Task: estimate the SCAN result for LaCoSi3 (I4mm, No. 107).
Answer: computed band gap 0.00 eV

Task: estimate the vdW-DF3-opt2 result for Y2NiRh (Pmma) (1 + 1 superlattice).
Answer: computed band gap 0.00 eV